In2GeTe4 [I-42m] / r2SCAN+rVV10 / interband contribution to ε$_{2}$ at 3 eV: 9.6 / interband contribution to ε$_{2}$ at 5 eV: 9.1
Ba$_{2}$Te$_{2}$O$_{5}$ [#6] / r²SCAN / avg. Bader charge (Ba): 1.64 e / avg. Bader charge (Te): 1.57 e / avg. Bader charge (O): -1.28 e
Li4PbMnO6 [C2] / r2SCAN+U / maximum integrated spin magnetization within an atomic sphere: 2.66 Bohr magnetons
Mn$_{3}$Ni$_{3}$Te$_{2}$O$_{16}$ [#8] / r2SCAN+U / volume: 10.9 Å³/atom
K$_{5}$CuO$_{5}$C [#39] / r²SCAN / effective electron mass in the a direction: 0.90 m0 / c-axis electron effective mass: 1.7 m0 / effective mass of electrons along the crystallographic b axis: 2.8 m0
YbNa$_{3}$Cl$_{6}$ [#146] / r2SCAN+rVV10 / electron DOS effective mass: 21 m0 / effective density of states for electrons at T = 300 K: 2.5e+21 cm^-3 / valence-band hole effective mass: 7.7 m0 / hole density-of-states effective mass: 8.8 m0 / effective DOS N$_{v}$ (T = 300 K): 6.5e+20 cm^-3 / spacing between the uppermost valence band and the next one of like spin: 0.00 eV
InAu$_{4}$Ba$_{5}$ [#123] / r²SCAN / enthalpy of formation: -0.71 eV/atom
In$_{4}$ZnMg$_{4}$ [#139] / r²SCAN / width of the hyperbolic frequency range: 0.00 eV / ⟨ε$_{2}$^inter⟩ (800–2500 nm): 78
CoFeYSi$_{2}$ [#119] / r²SCAN / interband contribution to ε$_{2}$ at 3 eV: 13 / interband contribution to ε$_{2}$ at 5 eV: 7.8
Ga$_{4}$Pd$_{3}$NiSr$_{2}$ [#115] / r²SCAN / CIE 1976 lightness: 85 / a*: 1 / CIE b*: 5 / C*$_{ab}$: 5
InAg$_{2}$SbS$_{4}$ [#31] / r2SCAN+SOC / r2SCAN+SOC band gap: 1.38 eV
Pd$_{8}$Sc$_{2}$P [#71] / r²SCAN / plasma frequency: 3.18 eV / v$_{F}$,rms: 4.19 ×10⁵ m/s / product of resistivity and mean free path: 22.1 ×10⁻¹⁶ Ω m² / lowest Drude plasma frequency: 2.47 eV / maximum Drude plasma frequency: 3.68 eV / resistivity scaling figure of merit ρλ for the best axis: 16.6 ×10⁻¹⁶ Ω m²
ScCe$_{2}$Cs$_{3}$Te$_{6}$ [#12] / r2SCAN+rVV10 / minimum Sc–Te interatomic distance: 2.99 Å / minimum Ce–Te interatomic distance: 3.20 Å / minimum Cs–Te interatomic distance: 3.75 Å
AgPtPd$_{2}$Mg$_{4}$ [#166] / r²SCAN / λ$_{dip}$ (reflectance): 490 nm / reflectivity at the bottom of the spectral dip: 54 %
ordered Zr$_{0.5}$Ti$_{0.5}$I$_{3}$ [#12] / r2SCAN+U+rVV10 / conduction-band effective mass: 1.30 m0
AgCaO$_{2}$ [#51] / r²SCAN / CIE 1976 lightness: 72 / a*: 5 / CIE b*: 11 / C*$_{ab}$: 12